m-HfO2, Zr–Mg complex (Zr_Hf–Mg_Hf), -1 charge state, S = 1/2, symmetry close to C1
functional: HSE06
remark: this charge is never the stable one
total spin population on the Hf atoms: -0.03 electrons
total spin population on the Mg atoms: 0.00 electrons
total spin population on the O atoms: 1.03 electrons
total spin population on the Zr atoms: 0.00 electrons